In2S3 (R-3m, #166), free-standing 2D crystal, N = 3 layers | DFT-LDA | IP 6.67 eV
LiSe6Ti3 (P-3m1, #164), neutral N interstitial defect, 30 atoms per supercell, pure elements as reference | PBE+D3(BJ) | defect formation energy 0.77 eV
GeMo2Si7W2 (Pm, #6), neutral Si vacancy (site 7 of 7), 24 atoms per supercell, pure elements as reference | DFT (PBE) (remark: doubtful: it includes the strain energy of another functional's geometry) | defect formation energy 2.74 eV
MoN2Ti (P-3m1, #164) | DFT (PBEsol) | density of states within about 0.4 eV of the Fermi energy 0.340 states/eV per atom
Bi2STe2 (R-3m, #166) | PET-OMAD-S+D3(BJ) (machine-learned potential) (remark: without LO-TO splitting) | highest-frequency Γ mode without LO–TO splitting 205 cm⁻¹
CN5Ti6 (C2/m, #12) | DFT (PBEsol) | density of states within about 0.4 eV of the Fermi energy 0.383 states/eV per atom
O4RuTa (Cmmm, #65), (100) slab, 12.8 Å slab | DFT-LDA | density of states within about 0.2 eV of the Fermi energy 0.664 states/eV per atom
InN2Sc (Pna2_1, #33), (010) slab, 3.5 Å slab | RPBE | electron affinity (EA) 2.12 eV
PdS2Se3Ta2Te, free-standing 2D crystal | r2SCAN meta-GGA (remark: doubtful) | work function 5.00 eV
Mo2Ti (Fmmm, #69), (010) slab, 6.9 Å slab | DFT (PBE) | work function 4.65 eV
t-HfO2, (100) slab, 5.3 Å slab | rev-vdW-DF2 | IP 4.86 eV
BaCaO6TiZr (F-43m, #216) | DFT (PBEsol) | relative permittivity εr (electronic contribution, averaged over directions) 5.532 | directionally averaged long-wavelength refractive index 2.352 | signed birefringence (nε − nω) 0.000